Simulation summary

formula; system; theory; remark; molecular adsorption energy (negative if bound) [eV]
methylated amorphous SiO2 as a model for SiOCH, with 2.8 Si–CH3 nm⁻² and 1.4 OH nm⁻²; "(2,4-dimethylpentadienyl)(ethylcyclopentadienyl)ruthenium adsorbed on a full inhibitor layer of acetic acid (bound by AcOH + OH* → C2H3O2* + H2O; 0.7 per nm²), slab cell with a surface area of 1.45 nm²"; ωB97M-V//r²SCAN+rVV10; "not checked against measurements; one patch of a glass that a learned potential made; the slab may have a lower form"; -0.77
bare (0001) face of ruthenium; "HfI4 adsorbed on a full inhibitor layer of bis(dimethylamino)dimethylsilane (bound by SiMe2(NMe2)2 → SiC6H17N2* + ½ H2; 1.9 per nm²), slab cell with a surface area of 1.57 nm²"; rev-vdW-DF2//r²SCAN+rVV10; "not checked against measurements; it binds more strongly between the inhibitors"; -0.44